reaction Al(CH3)2Cl* → Al(CH3)Cl* + CH3* on Al/Sc-terminated Al3Sc(111) precovered with 2.5 acac per nm², 2.03 nm² cell, acac: acetylacetonate by harmonic transition-state theory on RPBE//rev-vdW-DF2 (remark: the barrier may be too high, as the path starts above the reactants' lowest state; may be too fast, as any rise to the separated fragments isn't counted) -> decadic logarithm of the forward rate coefficient in s⁻¹ at 200 °C 0.6, decadic logarithm of the forward rate coefficient in s⁻¹ at 300 °C 2.7, decadic logarithm of the forward rate coefficient in s⁻¹ at 400 °C 4.2, common logarithm of the reaction probability per surface collision from the gas phase at 300 °C, layer blocking not included -8.7
Mo(HI)NI adsorbed on Mo/N-terminated β-Mo2N(001) by optB88-vdW//rev-vdW-DF2 (remark: the same calculation in rev-vdW-DF2 missed its lab check; some starts fell apart, so it may be short-lived) -> formation energy relative to Mo(s), HI(g), NH3(g) and H2(g) -1.83 eV